{"compound": "Ca₆CoFe(SeO₃)₈", "space_group": "I-4, no. 82", "method": "r2SCAN+U", "rigidity modulus [GPa]": 13, "Young's modulus E [GPa]": 37}
{"compound": "La2SnOS4", "space_group": "Pbam", "method": "r2SCAN+rVV10", "ΔEf [eV per atom]": -2.06}
{"compound": "Mg₃Se₂S", "space_group": "P-3m1, no. 164", "method": "HSE06", "calculated direct band gap [eV]": 3.73, "calculated electronic band gap Eg with SOC included [eV]": 2.67}
{"compound": "Sr₁₆PdSn₇O₃₀(O₂)", "space_group": "Pm, no. 6", "method": "r2SCANh", "calculated electronic band gap Eg with SOC included [eV]": 3.13, "crystal density [g/cm^3]": 5.70, "formation energy ΔEcp relative to the most competing phases [meV atom⁻¹]": 57}
{"compound": "LaAg₂GaS₄", "space_group": "I222, no. 23", "method": "r2SCAN", "crystal density [g/cm^3]": 5.30, "formation energy ΔEcp relative to the most competing phases [meV atom⁻¹]": 54, "crystal binding energy relative to isolated atoms [eV per atom]": 4.12}
{"compound": "SrRhGe₃", "space_group": "Cmmm, no. 65", "system": "(110)-oriented surface", "method": "r2SCAN", "E_surf [J/m2]": 0.88}
{"compound": "K₂Ca₇", "space_group": "Cmcm, no. 63", "method": "r2SCAN+rVV10", "magnetization M [Bohr magnetons per atom]": 0.00}
{"compound": "Mn₃FeZnAl₃", "space_group": "P4mm, no. 99", "system": "(001)-oriented surface", "method": "r2SCAN", "E_surf [J/m2]": 1.66}
{"compound": "CuMg₂₀MnO₂₄", "space_group": "P2/m, no. 10", "method": "r2SCAN+U", "rigidity modulus [GPa]": 116, "Young's modulus E [GPa]": 278}
{"compound": "Pd₄B", "space_group": "Fdd2, no. 43", "method": "r2SCAN", "bulk modulus [GPa]": 175}
{"compound": "KNbTe₂", "space_group": "P6₃/mmc, no. 194", "method": "r2SCAN+rVV10", "rigidity modulus [GPa]": 30, "Young's modulus E [GPa]": 74}
{"compound": "LuCdAsSe", "space_group": "Pnma, no. 62", "method": "r2SCAN+rVV10", "volume [Å^3/atom]": 24.4}
{"compound": "Ti₂B₃", "space_group": "Cmcm, no. 63", "method": "r2SCAN", "ΔEf [eV per atom]": -1.03}
{"compound": "Ga₁₃Sb₁₂Se₁₃", "space_group": "P3, no. 143", "method": "HSE06", "calculated energy gap [eV]": 1.07}
{"compound": "YPd", "space_group": "Pnma, no. 62", "system": "(101)-oriented surface", "method": "r2SCAN", "work function φ [eV]": 2.72}
{"compound": "KMg₃AsTe₂", "space_group": "P6₃/mmc, no. 194", "method": "HSE06", "calculated direct band gap [eV]": 2.59}